DFT results

compound, space group, method, remark, result
B2 ruthenium monosilicide, -, DFT-PBEsol, -, density of states N(E) averaged over approximately E_F ± 0.2 eV 0.116 states/eV per atom; direction-averaged Drude plasma frequency 5.659 eV; ρ_0λ averaged over transport directions 17.70 10⁻¹⁶ Ω m²
CaPt5, "P6/mmm, No. 191", DFT-PBEsol, doubtful, resistivity ρ at 300 K 16.2 uOhm cm